DFT results

formula & space group & system & method & remark & result & expt. \\
\hline
Ga₅P₂N₂As & Cm, no. 8 & - & LDA & doubtful: it includes the strain energy of another functional's geometry & formation energy -0.33 eV/atom & - \\
zinc-blende GaN & F-43m & (110) surface, 4.8 Å film & PW91 & doubtful: it includes the strain energy of another functional's geometry & surface energy 1.90 J/m2 & - \\
BaTl₂ & P6₃/mmc, no. 194 & (101̄0) face, 9.1 Å film & PBEsol & - & theoretical band gap 0.00 eV & - \\
In3NP2 & P3m1 & (11-20) surface, 7.9 Å film & HSE06 & - & electron affinity 4.26 eV & - \\
trigonal Te & P3₁21, no. 152 & (0001) face, 4.0 Å film & LAK & - & work function 4.08 eV & Te (A8, P3121): work function = 4.76 eV (photoelectric) \\
Bi₂Sb₂S₃Te₃ & Cm, no. 8 & - & optB88-vdW & - & formation energy -0.29 eV/atom & - \\
Na₃WN₃ & Cc, no. 9 & point defect Cd_Na (site 4 of 6), 1 in 12 & PBE & - & lattice constant a 13.88 Å; lattice constant b 11.16 Å; lattice constant c 6.341 Å; mean distance from the doped site to its 4 nearest neighbours 2.359 Å; change in volume per atom -0.003 % & - \\
RhCo₄ & I4/m, no. 87 & - & PET-OMat-S (machine-learned potential) & - & shear modulus (Hill average) 83.01 GPa; Young's modulus (Hill average) 208.7 GPa; elastic constant C11 233.5 GPa; elastic constant C12 83.46 GPa; elastic constant C13 113.9 GPa; elastic constant C33 200.4 GPa & - \\
alpha-YAl₃ & - & point defect Sn_Al, 1 in 18 & r2SCAN & doubtful: it includes the strain energy of another functional's geometry & substitution energy 0.22 eV & - \\
TiS₂ & P3̄m1, no. 164 & freestanding sheet, 2 layers & LDA & - & work function 6.08 eV & - \\
P-AuBr & - & freestanding sheet, 4 layers & PBE+D3(BJ) & - & cleavage energy 0.31 J/m2 & - \\
MoWO₆ & P4mm, no. 99 & - & r2SCAN & doubtful: it includes the strain energy of another functional's geometry & energy of mixing from WO3 and MoO3 in the P4/nmm structure 1.372 meV/atom & - \\
InAl2P3 & Imm2 & (010) surface, 12.0 Å film & PBE & - & theoretical smallest direct gap 1.727 eV & - \\
HfTi₂N₃ & P3̄m1, no. 164 & (101̄0) face, 5.4 Å film & PBE & - & density of states within about 0.2 eV of the Fermi level 0.522 states/eV per atom & - \\
Hg₄SeS₃ & P4̄3m, no. 215 & - & r2SCAN & doubtful: it includes the strain energy of another functional's geometry & energy of mixing from HgS and HgSe in the F-43m structure 3.717 meV/atom & - \\
TaNbWSe₄S₂ & - & point defect V_S× (next to 2 Ta and 1 W) in a sheet, 27-atom cell, from the pure elements & PBE & doubtful: it includes the strain energy of another functional's geometry & formation energy 2.92 eV & - \\